F-terminated α-cristobalite SiO$_2$(101) (4.9 F nm⁻²), etch step (*O)SiF3 + COF2(g) → *OCOF + SiF4(g) (COF2 breaking the last Si-O back bond; once the site has reacted with 2 HF), 1.63 nm² cell | rev-vdW-DF2//r2SCAN+rVV10 (remark: r2SCAN+rVV10 missed its lab check on barriers) | activation barrier (from the adsorbed state): 2.08 eV | transition-state energy (relative to the separated reactants): 1.72 eV | reverse barrier (from the adsorbed products): 2.05 eV